DFT results

formula  symmetry  case  method  calculated E_gap [eV]
SnGe2S3  P-3m1, #164  -  PBE  0.00
chalcopyrite lithium aluminum ditelluride  -  -  PBE0@PBE  3.68
LaCrAsS  P4/nmm, #129  -  HSE03  0.00
ordered Ta0.5Nb0.5P  Cm, #8  at 6 GPa  PBE  0.00